At the DFT-r2SCAN level, BeB₁₂H₁₂ [P6₂] shows a volume of 8.6 Å³ per atom.